According to r²SCAN+SOC, VWTaC₃ (space group P3m1) has an E_f of -0.3 eV per atom.
At the GGA-PBEsol level, CaPtPdIn (space group F4̄3m) shows a cell volume per atom of 18 Å³ per atom.
At the GGA-PBEsol level, the Ti₃TaIn₂(110) surface (space group P4/mmm) (4.6 Å film) shows an electron work function of 4.3 eV.
At the EAM (force field) level, Ni₄Au₂CuAg₂ (space group C2/m) shows a compression modulus of 123 GPa.
According to r²SCAN, Ca₄Mg₂Pd₅AuAs₈ (space group P4̄2m) (far pair) has a density of electronic states g(E) within roughly 0.4 eV on either side of the Fermi level of 0.337 states/eV per atom and an E_int of the pair (< 0 for attraction) of 0.012 eV.
According to HSE06, a Mg substitutional on Ti in corundum-type titanium(III) oxide (space group R3̄c) (1 in 16) has a substitutional energy of 0.1 eV.
At the sX-LDA level, a Te substitutional on I (site 3 of 3) in W₂O₃I₄ (space group P1̄) (1 in 16) (remark: doubtful) shows a total spin moment per cell of 1 Bohr magnetons.
According to r²SCAN, the orthorhombic antiperovskite Sr₃SiO(100) surface (3.5 Å film) has a surface energy per unit area of 0.7 J/m².
According to GGA-PBEsol, RhCoNiAl₃ (space group P3m1) has a density of electronic states g(E) within roughly 0.2 eV on either side of the Fermi level of 0.619 states/eV per atom, a spin polarization around the Fermi energy of -3.38 % and a largest local magnetic moment (spin contribution) of 0.389 Bohr magnetons.
According to HSE06, a neutral vacant Sc site (site 2 of 5) in YSc₅AlN₇ (space group Cm) (28-atom cell, from the pure elements) (remark: doubtful: it includes the strain energy of another functional's geometry) has an E_form of 11.1 eV.
At the r²SCAN level, a neutral vacant Au site in LaAuOS (space group Cmme) (32-atom cell) shows a max. displacement of host atoms of 0.113 Å.
According to BLYP, the Ni₃Fe(100) surface (space group P4/nmm) (6.1 Å film) has an electron work function of 3.8 eV.